First-principles data

We ran r2SCAN+D3(BJ)-ATM on ordered In₀.₇₅Ga₀.₂₅Se (space group No. 160) ((0001)-plane biaxial strain: +3%) and found that its V/N is 29.5 Å³/atom.